We ran r2SCAN molecular dynamics on the recoil ejection of TiO2 from the surface of initially bare TiN(100), then modified (N replaced by O: 5.6 per nm²) (kick along the outward normal to the group TiO2 as a whole with ligands that it shared with its neighbours, which has 3 Ti-N and 8 O-Ti bonds to the surface and whose Ti lies 0.27 Å below the highest atom, 0.71 nm² cell at 0 K, one trajectory after a recoil of 17.42 eV) and found that its restoring force on TiO2 at 79.86 fs is 3.01 eV/Å, its restoring force on TiO2 at 99.89 fs is 0.37 eV/Å and its restoring force on TiO2 at 122.47 fs is 0.56 eV/Å.